Calculated properties

formula & space group & case & method & remark & result \\
\hline
Ag2PbGeCl6 & R3 & - & GGA-PBEsol & - & lowest optical phonon frequency at Γ (imaginary shown as negative) 29.51 cm^-1; direction-averaged optical dielectric constant 4.775; directionally averaged long-wavelength refractive index 2.185; double refraction (n$_e$ − n$_o$) -0.045 \\
cubic GaAl$_3$As$_4$ & P-43m & -3% (001) biaxial strain & r²SCAN & - & lowest optical phonon frequency at Γ (imaginary shown as negative) 89.72 cm^-1; Tr(κ$_L$)/3 at 300 K 50.87 W/m·K; κ$_{lat}$ ⊥ c at 300 K 49.10 W/m·K; c-axis phonon thermal conductivity κ$_{ph}$ at T = 300 K 54.39 W/m·K; Tr(κ$_L$)/3 at 300 K with zero isotopic mass variance 51.55 W/m·K \\
Hf2InGa & P4/mmm & - & r²SCAN & doubtful & mean Fermi speed 4.646 10⁵ m/s \\
tetragonal Rh$_2$PdZn$_3$ & P4/mmm & P = 12 GPa & optB86b-vdW & - & V/N 12.9 Å³/atom \\
rhombohedral In$_2$B$_2$P$_3$Sb & R3m & - & r²SCAN+SOC & - & N(E) within ~0.2 eV of E$_F$ 0.022 states/eV per atom \\
hexagonal Hf$_2$ScN & P6$_3$/mmc & ε_[11-20] = +1.2%, uniaxial & HSE & - & theoretical VBM–CBM gap 0.00 eV \\
trigonal ZrTaNb$_2$N$_4$ & P3m1 & - & GGA-PBEsol & - & V/N 10.7 Å³/atom \\
rhombohedral Rb$_3$LuBr$_6$ & R-3 & - & SevenNet-0 (machine-learned potential) & - & formation energy -1.96 eV/atom \\